Computed values

GGA-PBEsol gives Al4In2PSb5 (Aem2) a CBM effective mass of 0.08 m_e.
r2SCAN+D4 predicts that Ga2SiO5 (Cmcm) has a CBM effective mass of 0.35 m_e.
r²SCAN gives SrLaCuSe<sub>3</sub> (#11) a CBM effective mass of 0.54 m_e.
HISS predicts that LaYO<sub>3</sub> (#12) (remark: doubtful) has a CBM effective mass of 1.00 m_e.